DFT results

According to harmonic transition-state theory on optB88-vdW//rev-vdW-DF2, CCCHCHCC(a) → CHCHCC(a) + C2(a), Ti₅Si₃(0001), Si/Ti termination (remark: the same calculation in rev-vdW-DF2 missed its lab check on barriers; the program warned about an electronic state; an adsorbed atom has sunk below the surface) has a log10 of the reverse rate constant in s⁻¹ at 300 °C, per site at unit coverages of -14.5.
According to harmonic transition-state theory on RPBE//rev-vdW-DF2, the reaction CH₃CH₂OH* → CH₃CH₂O* + H* on Ru(0001) precovered with 1.3 DMPD per nm² (1.59 nm² cell, dmpd: 2,4-dimethylpentadienyl) has a log10 of the reverse rate constant in s⁻¹ at 300 °C, per site at unit coverages of 4.7.
According to harmonic transition-state theory on optB88-vdW//rev-vdW-DF2, the surface reaction in which Ir(cod)(Cp)* splits into Ir(cyclo[CCH₂CH₂CHCHCH₂CH₂CH])(Cp)* and H* on an Ir(100) slab (cod: 1,5-cyclooctadiene) (remark: the same calculation in rev-vdW-DF2 missed its lab check on barriers; an adsorbate's ring lies on the surface, and has nearly left its metal) has a log10 of the reverse rate constant in s⁻¹ at 300 °C, per site at unit coverages of -19.5.
At the harmonic transition-state theory on r²SCAN+rVV10//rev-vdW-DF2 level, the reaction Si3H8* → SiH3SiH2* + SiH3* on Si-terminated NiSi2(111) precovered with 5.2 CH2CHCH2 per nm² (1.15 nm² cell) (remark: the same calculation in rev-vdW-DF2 missed its lab check on clean surfaces' barriers; the surface itself rearranges; the layer rearranges into a higher form than its reference, and a lower one may exist; the layer has a lower arrangement that the search missed; the search may have missed a lower arrangement of the layer; no saddle, and the path may rise further) shows a log10 of the reverse rate constant in s⁻¹ at 300 °C, per site at unit coverages of -7.8.